DFT results

YAu (Cmcm); PBEsol + SOC; intrinsic resistivity at 300 K: 32.0 uOhm cm